{"formula": "YScAl4", "sg": "F-43m", "case": "Zr substituting for Sc, 1 in 8", "xc": "PBEsol", "density of states N(E) averaged over approximately EF ± 0.4 eV [states/eV per atom]": 0.544}
{"formula": "La3YBi2Sb2", "sg": "Cmmm", "xc": "HSE06", "calculated electronic band gap [eV]": 0.00}
{"formula": "PbS2Sn", "sg": "R-3m", "case": "copper on the tin site (Cu(Sn)), 1 out of 8", "xc": "r2SCAN", "substitution energy E_sub [eV]": 0.68}
{"formula": "Ruddlesden–Popper Sr3Ti2O7", "sg": "I4/mmm", "case": "Sb substituting for Ti, 1 in 8", "xc": "PBEsol", "remark": "doubtful: the moment doesn't fit the electron count, so bands are partly filled on this k-mesh", "total magnetic moment per cell [μB]": 0.555, "maximum local spin moment [μB]": 0.089}